Calculated properties

OH-bearing amorphous Al2O3 in reconstructed form, with HF added at 7.2 per nm², recoil ejection of AlF2 from the surface, outward normal kick, whole AlF2 moiety, anchored by 1 Al-O and 2 Al-F bonds, Al 1.99 Å below the highest atom, 1.11 nm² cell, 0 K
functional: r2SCAN molecular dynamics
remark: not checked against measurements; may be off, as the trajectory didn't conserve energy well; a learned potential made the glass
estimated kinetic energy of outward center-of-mass motion of escaped AlF3 for a recoil of 11.28 eV: 1.32 eV